{"compound": "baddeleyite-type HfO2", "system": "(H_i–Nb_Hf) defect complex, charge 0, atom: Hf with 7 O at 2.03 to 2.26 Å, 3.5 Å from the defect", "method": "HSE06 ΔSCF on r²SCAN geometries", "remark": "such values missed their lab check, which had only other elements; the frozen core may make Hf's shifts 10 to 20% too large", "core-level Hf 4f binding-energy shift (relative to the perfect crystal) [eV]": -0.16}